{"compound": "rhombohedral LiTaO3", "space_group": "R3c, #161", "system": "isostructural with LiNbO3, stretched biaxially to equal strains in the (11-20) plane, thickness free to change", "method": "DFT-PBEsol", "mean in-plane true stress (at 0.8% biaxial strain) [GPa]": 2.29, "mean in-plane true stress (at 2% biaxial strain) [GPa]": 5.41, "mean in-plane true stress (at 4% biaxial strain) [GPa]": 9.61, "mean in-plane true stress (at 6% biaxial strain) [GPa]": 12.4}
{"compound": "cubic RuSi", "space_group": "Pm-3m, #221", "system": "under equibiaxial tensile strain in the (111) plane, relaxed along the normal", "method": "DFT-r2SCAN", "remark": "past the first instability in r2SCAN", "mean in-plane true stress (at 18% biaxial strain) [GPa]": 36.0, "mean in-plane true stress (at 20% biaxial strain) [GPa]": 36.2, "mean in-plane true stress (at 22% biaxial strain) [GPa]": 36.1, "mean in-plane true stress (at 24% biaxial strain) [GPa]": 35.6, "mean in-plane true stress (at 26% biaxial strain) [GPa]": 34.9}